Calculated properties

At the r2SCAN+rVV10 level, SiMe3(NMe2) adsorbed on bare GaN(10-10) (undissociated, 1.01 molecules/nm²) (remark: not checked against measurements; at best metastable, as a reacted form is lower in r2SCAN+rVV10) shows an adsorption energy (negative if bound) of -1.74 eV.
At the ωB97M-V/SMD//B3LYP-D4 with no outer waters level, the aqueous conversion of [Ta(C4H3O6)(OH)3]⁻ (distorted octahedral, singlet, ligand bound by 1 alcohol O and 2 carboxyl O, protonated at alcohol O) to [Ta(C4H4O6)(OH)4]⁻ (octahedral, singlet, ligand bound by 1 alcohol O and 1 carboxyl O, protonated at alcohol O and carboxyl O) (balanced by liquid water; ligand, in any protonation state: L-tartrate) (remark: not checked against measurements) shows a ΔG⦵ at 25 °C of 19.4 kJ/mol.
According to RPBE on r2SCAN+rVV10 geometries, Pt adatom on a free-standing graphene sheet with a C monovacancy edged by 3 N dopants, one on each rim site (remark: not checked against measurements; assumes that the spin changes freely) has a penetration barrier through the sheet from the landing site of 2.34 eV.
At the r2SCAN-D4//ωB97X-D3(BJ) level, gaseous Zr(NEtMe)⁻ (triplet, anion of: (ethylmethylamido)zirconium) (remark: the singlet is spin-contaminated, so the true gap is probably about twice this) shows a S–T gap E_singlet − E_triplet (without ZPVE) of 0.21 eV.
At the r2SCAN+rVV10 on rev-vdW-DF2 geometries level, an ordered monolayer of the thiol C8H18S (R-SH → RS* + ½ H2, R = octyl) on clean rhodium (111) surface (remark: not checked against measurements; a small difference, which magnifies errors) shows a differential reaction energy per molecule from 4.02 to 4.60 molecules/nm² (negative = favorable) of -2.2 eV and a differential reaction energy per molecule from 4.60 to 5.36 molecules/nm² (negative = favorable) of -1.6 eV.
At the r2SCAN+rVV10 level, the reaction MoOF3* + H2 → MoHOF2* + HF on methylated amorphous SiO2 model of SiOCH (2.8 × 10¹⁴ Si-CH3/cm², 1.4 × 10¹⁴ OH/cm²) following chemisorption by O-H* + MoOF4 → O-MoOF3* + HF (supercell area of 1.45 nm²) (remark: not checked against measurements; one patch of a glass that a learned potential made; the reference surface relaxed to a lower form; the slab may have a lower form) shows a transition-state energy relative to the adsorbed state of 1.52 eV, a transition-state energy relative to the separated reactants of 1.41 eV, a reaction energy to the adsorbed products, relative to the separated reactants of 0.63 eV, a ΔE_rxn (separated reactants → separated products) of 1.30 eV and a ΔE_des (gaseous product) of 0.67 eV.
According to PBEsol on HSE06 geometries, the model's 59 O atoms bonded to two Si in the amorphous SiO2 in a stack of nitrided SiO2 film on the polar 4H-SiC surfaces (remark: atoms' shifts narrowly missed their lab check; one small model of the interface) has a mean initial-state ΔBE(O 1s) relative to the a-SiO2 interior average of 0.02 eV, a minimum O 1s binding energy shift without final-state screening, measured from the average line inside the amorphous SiO2 of -0.30 eV and a highest O 1s core-level BE shift excluding final-state effects, referenced to the mean line inside the amorphous SiO2 of 0.35 eV.
According to RPBE//rev-vdW-DF2, the H-transfer step from adsorbed CH2CH2CH2C to the Ir(211) surface, CH2CH2CH2C* → CHCH2CH2C* + H* (remark: not checked against measurements) has a surface reaction energy ΔE, each adsorbate in its own cell of -0.18 eV.
According to r2SCAN+rVV10//rev-vdW-DF2, SiHCH2CHCH2 adsorbed on Si-terminated PtSi(011) (axes b < a < c) (remark: the same calculation in rev-vdW-DF2 missed its lab check) has a ΔE_form with CH4, SiH4 and H2 gases as the energy reference of 1.21 eV.
At the B2GP-PLYP-D3(BJ)//ωB97X-D3(BJ) level, the gas-phase dissociation SnEt2Cl2 → SnEt2Cl + Cl (remark: not checked against measurements) shows a bond dissociation energy (BDE) at 0 K of 4.03 eV.
According to scalar-relativistic r2SCAN, an isolated Pd⁰–La⁰ atom pair (sign convention: + for a positive La end, state: lowest found) has a permanent dipole moment (PDM) at R = 1.4 Å of 6.37 D, a permanent dipole moment (PDM) at R = 1.5 Å of 6.33 D, a permanent dipole moment (PDM) at R = 1.6 Å of 6.13 D, a permanent dipole moment (PDM) at R = 1.8 Å of 3.13 D, a permanent dipole moment (PDM) at R = 2 Å of 3.20 D and a permanent dipole moment (PDM) at R = 2.2 Å of 3.52 D.
At the CCSD(T)//ωB97X-D3(BJ) level, the gas-phase dissociative ionization e⁻ + Hf(vinyl)Cl3 → Hf(vinyl)Cl2⁺ + Cl + 2 e⁻ (remark: not checked against measurements) shows a thermodynamic threshold (T = 0 K) of 12.19 eV.
At the r2SCAN+rVV10 level, RuCp2 adsorbed on bare NiSi(010), in the setting Pnma, whose b is the shortest axis (undissociated, 0.89 molecules/nm²) (remark: the thin slab distorts; the surface is metastable, as it has a lower form; at best metastable, as a reacted form is lower in r2SCAN+rVV10) shows a d_min(H_ads···Ni_surf), nonbonded of 2.34 Å and a largest change in Ru-C bond length on adsorption of 0.021 Å.
At the r2SCAN level, TiSi2 (#70) (C54 crystal, b axis shortest and c longest, stretched parallel to [001], all but the axial stress relaxed) (remark: not checked against measurements; approximate; only a few wavevectors were tested) shows an ideal strength (true stress, limited by elastic instability) of 23.2 GPa and a nominal tensile strain at the onset of instability of 8.4 %.
According to optB88-vdW//rev-vdW-DF2, an adsorbate layer of SiF on CoSi2(111) with Si termination (A = 1.12 nm²) (remark: not checked against measurements; the surface itself rearranges; at best metastable in rev-vdW-DF2) has an adlayer formation energy per adsorbate at 13.5 nm⁻², from HF(g), SiH4(g) and H2(g) of -1.07 eV.
According to ωB97X-D3(BJ), the gas-phase oxidative addition Rh(C2H4)Cp + CH3OH → RhH(C2H4)(CH3O)Cp has a ΔSr(T = 298 K, P = 1 bar) of -170.7 J/(mol K) and a zero-point energy correction to the reaction enthalpy of 2.0 kJ/mol.
At the PBEsol ΔSCF on r2SCAN+rVV10 geometries level, a C atom (in C6H10; bonded to 2 C, and to Si of the surface) of reacted 3-hexyne (turned into C6H10Cl (with Cl from the slab, on Si)) on dimerized Si(100) (2×1) with a monolayer of Cl, one on each dimer atom (0.85 nm⁻² coverage) (remark: other products may be lower) shows a C 1s BE (vs. E_vac of the adsorbate-free surface, one-point calibration to experiment) of 289.35 eV.
According to rev-vdW-DF2, the H-transfer step from adsorbed BHF2 to the W(110) surface, BHF2* → BF2* + H* has a B-H bond length in the transition state (breaking bond) of 1.80 Å, a ν‡ (magnitude of the imaginary frequency, fixed slab) of 479 cm^-1, a net Bader charge of the adsorbate at the transition state of -0.82 e and a ΔZPE‡ (forward) of -0.10 eV.
At the PBEsol (partly with r2SCAN force constants) + T-matrix and Boltzmann transport level, Na on Zn's site in wurtzite ZnO (P63mc) (charge -1, no free-carrier scattering, 1e20 defects/cm³) (remark: the same calculation in r2SCAN missed its lab check on dopants that give free carriers; the defect's scattering is probably a little low) shows a mean inverse phonon lifetime at 1.5 THz from defect-induced force-constant changes alone of 2.2 ns⁻¹, a mean inverse phonon lifetime at 2 THz from defect-induced force-constant changes alone of 12 ns⁻¹, a mean inverse phonon lifetime at 3 THz from defect-induced force-constant changes alone of 30 ns⁻¹ and a mean inverse phonon lifetime at 4 THz from defect-induced force-constant changes alone of 20 ns⁻¹.
At the r2SCAN+rVV10 level, the removal of one surface atom as InBr3(g) on surface obtained by adsorbing 6.0 HBr per nm² on bare a-InGaZnO4 (cell area 1.16 nm²) (remark: not checked against measurements; a rebuilt layer, which a real surface needn't reach; an upper bound; one patch of a glass that a learned potential made) shows a ΔE_removal at the most favorable site found, with any ligands drawn from the surface of 3.60 eV.
According to HSE06//r2SCAN+rVV10, a hydroxylated bixbyite In2O3(111) slab with 3.4 OH_br per nm² plus 0.6 adsorbed HCl per nm² (cell area 1.78 nm²) (remark: a rebuilt layer, which a real surface needn't reach) has an energy of the highest occupied electronic state in the slab's upper half, with the vacuum level at zero of -6.77 eV and a conduction band minimum of the slab's upper half relative to vacuum of -4.04 eV.
According to rev-vdW-DF2, solid Co(C14H24N2)(C5H5) (C14H24N2 has SMILES C(C=NC1CCCCC1)=NC1CCCCC1) (molecular crystal in the P-1 structure, primitive cell of 2 formula units) has a ρ of 1.364 g/cc and a lowest zone-center optical phonon frequency of 26 cm^-1.
At the optB88-vdW//rev-vdW-DF2 level, an adsorbate layer of N(CH3)2 on NiSi2(111) with Si termination (A = 1.15 nm²) (remark: not checked against measurements; the surface itself rearranges; a forced packing, past saturation) shows an adlayer formation energy per adsorbate at 6.9 nm⁻², from CH4(g), NH3(g) and H2(g) of 2.15 eV.
At the r2SCAN level, the 13 O atoms (those within 4 Å of the defect) at an O vacancy holding one H (charge +1; as H on metal; the missing O was bonded to 3 In and 1 Zn; nearest metals In at 2.0 Å, In at 2.2 Å, Zn at 2.3 Å, In at 2.4 Å and Zn at 3.2 Å) in a-InGaZnO (In:Ga:Zn = 4:1:1) (remark: not checked against measurements; a learned potential made the glass; without the cell's charged background, about 0.2 eV higher per unit of positive charge) shows an initial-state contribution to the mean oxygen 1s binding-energy shift from the same atoms in the absence of the defect of 0.16 eV.